Simulation summary

Formula; Symmetry; Theory; Result
Pd3SeS3Te2; No. 156; r2SCAN+D3(BJ); DOS within ~0.2 eV of EF 0.443 states/eV per atom
Pb4CdS4Te; No. 87; TPSS; calculated band gap 0.79 eV